DFT results

compound, symmetry, case, method, remark, result
In2Sn7, P-31m, "(10-10) surface, 4.9 Å film", LDA, doubtful: it includes the strain energy of another functional's geometry, specific surface energy 0.54 J/m^2
rhombohedral MoPd3, "R-3m, #166", -, HSE06, -, calculated VBM–CBM gap 0.00 eV
Pd4Ag3, -, "(101) film, about 8 Å thick ({771} on the underlying cubic axes), with Au for the outermost Ag", r²SCAN, -, E_vac − E_F 4.80 eV
In2GaP2As, I-4m2, "(100) surface, 8.2 Å film", PBEsol, -, E_vac − E_CBM 4.07 eV
tetragonal Y5Ag, "P4/mmm, #123", "substitutional Sc impurity at the Y site (site 1 of 3), site fraction 1/20", PBEsol, -, ΔE_sub 0.12 eV
hexagonal SrCuAs(11-20) slab, "P63/mmc, #194", 4.2 Å thick film, HSE06, doubtful: this k-mesh is coarse for a metal, E_vac − E_CBM 2.37 eV
monoclinic ordered AgAlS1.5Te0.5, "C2, #5", -, PBEsol, -, formation energy per atom -0.62 eV per atom
CaY2HfP4, P2/m, "neutral Ca vacancy, 32-atom cell, from the pure elements", HSE06, doubtful: it includes the strain energy of another functional's geometry, defect formation energy 5.78 eV
orthorhombic Ce4Cu3PtIn2, "Amm2, #38", -, HSE06, "doubtful: the average over energy may be far from the value at the Fermi level itself, and can even change the other way", N(E) within ~0.4 eV of E_F 1.314 states/eV per atom
monoclinic YTe2, "C2/m, #12", -, r²SCAN, -, N(E) within ~0.4 eV of E_F 0.373 states/eV per atom
tetragonal SrZn2Al6, "P4/mmm, #123", "neutral Zn vacancy defect, supercell size: 36 atoms, reference: pure elements", SevenNet-0 (machine-learned potential), -, defect formation energy 0.65 eV
tetragonal HfTi2VN4, "P4mm, #99", "neutral vanadium antisite on the Hf site, supercell size: 32 atoms, reference: pure elements", MACE-MPA-0 (machine-learned potential), -, defect formation energy 1.62 eV
tetragonal Ca3Mg2Ag(110) slab, "P4/mmm, #123", 7.9 Å thick film, HSE06, -, calculated VBM–CBM gap 0.00 eV
Ba2SrZn3O6, C2, -, PBEsol, -, CBM effective mass 0.37 m_e
orthorhombic YSc2N3(100) slab, "Cmcm, #63", 17.1 Å thick film, PBEsol, -, E_vac − E_CBM 2.72 eV
Mg3PdAl3SnGe, P-6, -, MACE-MPA-0 (machine-learned potential), -, transverse sound velocity v_t of the polycrystalline aggregate 2.439 km/s; θ_D^el 304.2 K
M'-LuTaO4, "P2/c, #13", -, MACE-MPA-0 (machine-learned potential), -, Poisson's ratio (Voigt–Reuss–Hill average) 0.311; polycrystalline P-wave velocity 4.809 km/s; transverse sound velocity v_t of the polycrystalline aggregate 2.521 km/s; θ_D^el 360.4 K
trigonal PbMn2O6(11-20) slab, "P-31m, #162", 4.9 Å thick film, LDA, not the ground state, magnetization M 0.38 Bohr magnetons per atom
TiMo2Mn, F-43m, "neutral Ti-on-Mn antisite, 32-atom cell, from the pure elements", r2SCAN+rVV10, -, defect formation energy -0.20 eV
monoclinic ordered MoAs0.75P0.25, "Pm, #6", -, r²SCAN, "doubtful: the average over energy may be far from the value at the Fermi level itself, and can even change the other way", N(E) within ~0.4 eV of E_F 0.593 states/eV per atom
cubic Rb2ReCl6, "Fm-3m, #225", "neutral He at an interstitial site, 36-atom simulation cell", PBEsol, not the ground state, net magnetic moment of the simulation cell (spin only) 12 μB; highest spin moment of any atom 1.915 μB
trigonal Ta5Mo(10-10) slab, "P-3m1, #164", 8.0 Å thick film, r²SCAN, -, specific surface energy 3.07 J/m^2
triclinic Ag13In2, "P-1, #2", -, r²SCAN, -, formation energy per atom -0.02 eV per atom
Ca3Ga2Ge2, Immm, "(010) surface, 8.9 Å film", MACE-MPA-0 (machine-learned potential), -, specific surface energy 0.80 J/m^2